DFT results

At the RPBE//rev-vdW-DF2 level, the reaction H2* + F* → HF* + H* on Al-terminated D023-ZrAl3(110) (remark: no saddle was found on the path) shows a barrier along the proposed path, relative to the separately adsorbed reactants of 1.53 eV. At the rev-vdW-DF2 level, the reaction Si2H6* + Br* → SiH3SiH2* + HBr* on Sc/Si-terminated ScSi(010) (axes c < a < b) (remark: this method missed its lab check; no saddle, and the path may rise further) shows a barrier along the proposed path, relative to the separately adsorbed reactants of 3.04 eV. At the r2SCAN+rVV10//rev-vdW-DF2 level, the reaction SiI* + H* → HI* + Si* on Si-terminated NiSi2(111) precovered with 15.6 Si per nm² (slab area 1.15 × 10⁻¹⁴ cm² per cell) (remark: the same calculation in rev-vdW-DF2 missed its lab check on clean surfaces' barriers; the surface itself rearranges; no saddle, and the path may rise further) shows a barrier along the proposed path, relative to the separately adsorbed reactants of 1.77 eV.